Calculated properties

Q: What does r2SCAN give for Ru₂SiGe (space group Fm3̄m, no. 225)?
A: The electronic density of states near the Fermi level (within about 0.4 eV) is 0.192 states/eV per atom and the energy relative to the P3̄m1 ordering is 14.02 meV/atom.

Task: estimate the r2SCAN result for Sn₁₃C (space group I4̄m2, no. 119) (at 2 GPa).
Answer: electronic density of states near the Fermi level (within about 0.4 eV) 0.174 states/eV per atom

Task: estimate the HSE06 result for Ni₅Co₂Pt₄ (space group Cm, no. 8) (on the lattice of Ni5Co2Cu4).
Answer: electronic density of states near the Fermi level (within about 0.4 eV) 0.360 states/eV per atom, spin polarisation of the electronic states near the Fermi level -43.61 % and maximum site-projected spin moment 2.176 μB

Q: What does rev-vdW-DF2 give for Ca₃Ag₂Sn₂As₄ (space group P3̄m1, no. 164) (+1% biaxial strain in the (0001) plane)?
A: The electronic density of states near the Fermi level (within about 0.4 eV) is 0.164 states/eV per atom, the strain energy is 1.893 meV/atom and the average in-plane stress (tensile positive) is 1.305 GPa.

Task: estimate the rev-vdW-DF2 result for TiPtO₄ (space group Imm2, no. 44).
Answer: electronic density of states near the Fermi level (within about 0.4 eV) 0.168 states/eV per atom

Task: estimate the HSE06 result for W₃PtS₆Se₂ (space group P3m1, no. 156) (on the lattice of Zr3PtS6Se2).
Answer: electronic density of states near the Fermi level (within about 0.4 eV) 0.324 states/eV per atom

Q: What does LDA give for Hf₂SnV₂S₁₀ (space group P3̄m1, no. 164) (on the lattice of Hf2SnV2Se10)?
A: The electronic density of states near the Fermi level (within about 0.4 eV) is 0.429 states/eV per atom, the spin polarisation of the electronic states near the Fermi level is 79.87 % and the maximum site-projected spin moment is 1.185 μB.

Task: estimate the HSE06 result for TaSi₂ (space group Pnma, no. 62) (on the lattice of MoSi2).
Answer: electronic density of states near the Fermi level (within about 0.4 eV) 0.309 states/eV per atom

Q: What does PBEsol give for La₄Ni₄Ge₂AsP (space group Imm2, no. 44) (+1.6% uniaxial strain along [010])?
A: The electronic density of states near the Fermi level (within about 0.4 eV) is 0.722 states/eV per atom, the strain energy is 1.371 meV/atom and the σ_uniaxial (tensile > 0) is 1.636 GPa.

Q: What does rVV10 give for VMoWReSe₈ (space group Pmm2, no. 25)?
A: The electronic density of states near the Fermi level (within about 0.4 eV) is 0.492 states/eV per atom.

Task: estimate the optB86b-vdW result for CrN (space group I4/mmm, no. 139).
Answer: electronic density of states near the Fermi level (within about 0.4 eV) 0.782 states/eV per atom and maximum site-projected spin moment 2.318 μB
When CrN (phase not stated) is measured, the ordered moment is 2.4 μB (for Cr, 77 K).

Q: What does r2SCAN give for bilayer nickelate La₃Ni₂O₆ (at 2 GPa)?
A: The electronic density of states near the Fermi level (within about 0.4 eV) is 0.192 states/eV per atom.

Task: estimate the mTASK result for Mo₃AsP₂ (space group R32, no. 155) (R32 order with 67% unlike pairs).
Answer: electronic density of states near the Fermi level (within about 0.4 eV) 0.370 states/eV per atom

Q: What does LDA give for Ta6Te (space group C2/c)?
A: The electronic density of states near the Fermi level (within about 0.4 eV) is 0.709 states/eV per atom.

Task: estimate the r²SCAN+rVV10 result for MgMoSe₄ (space group P2/c, no. 13).
Answer: electronic density of states near the Fermi level (within about 0.4 eV) 0.362 states/eV per atom

Task: estimate the MS1 result for Zr2Ta2FeCo (space group P4212).
Answer: electronic density of states near the Fermi level (within about 0.4 eV) 1.058 states/eV per atom